Simulation summary

Q: What does WC give for a (0001)-oriented Co2Mn surface (No. 164) (6.0-Å-thick slab) (remark: doubtful: it includes the strain energy of another functional's geometry)?
A: The surface formation energy is 2.50 J/m^2.

Q: What does PET-OMAD-S+D3(BJ) (machine-learned potential) give for a (11-20)-oriented In2PSb surface (No. 156) (6.7-Å-thick slab)?
A: The surface formation energy is 0.68 J/m^2.

Q: What does EAM (force field) give for the (0001) surface of W4Mo (R-3m) (13.7 Å film)?
A: The surface formation energy is 3.34 J/m^2.

Q: What does vdW-DF-cx give for a (0001)-oriented Ag surface (No. 166) (14.2-Å-thick slab) (remark: doubtful: it includes the strain energy of another functional's geometry)?
A: The surface formation energy is 1.17 J/m^2.
Experiment gives Ag (Fm-3m) a mean surface energy of 1.14 J/m².

Task: estimate the PET-OMat-S (machine-learned potential) result for the (111) surface of Au (Fm-3m) (21.6 Å film).
Answer: surface formation energy 0.62 J/m^2
Experimentally, Au (Fm-3m) has a mean surface energy of 1.41 J/m² (near melting point).

Q: What does DFT (PBE) give for a (110)-oriented C2NbW surface (No. 123) (6.6-Å-thick slab) (remark: doubtful: it includes the strain energy of another functional's geometry)?
A: The surface formation energy is 1.47 J/m^2.

Task: estimate the r2SCAN meta-GGA result for a (001)-oriented rutile-type O2Si surface (12.1-Å-thick slab).
Answer: surface formation energy 2.94 J/m^2
Measurements on O2Si (amorphous) find a mean surface energy of 0.27 J/m² (surface enthalpy).

Task: estimate the DFT (PBE) result for a (11-20)-oriented PtTe surface (No. 166) (5.9-Å-thick slab).
Answer: surface formation energy 0.88 J/m^2

Q: What does DFT-LDA give for the (001) surface of GaBi (P4/nmm) (14.1 Å film) (remark: doubtful: it includes the strain energy of another functional's geometry)?
A: The surface formation energy is 0.35 J/m^2.

Q: What does BLYP give for a (11-20)-oriented NNbTa surface (No. 156) (4.7-Å-thick slab) (remark: doubtful: it includes the strain energy of another functional's geometry)?
A: The surface formation energy is 2.17 J/m^2.

Task: estimate the Stillinger-Weber (force field) result for a (110)-oriented zinc-blende HgTe surface (14.0-Å-thick slab).
Answer: surface formation energy 0.42 J/m^2

Q: What does r2SCAN meta-GGA give for a (010)-oriented CdMgO4Zn2 surface (No. 38) (8.0-Å-thick slab)?
A: The surface formation energy is 2.27 J/m^2.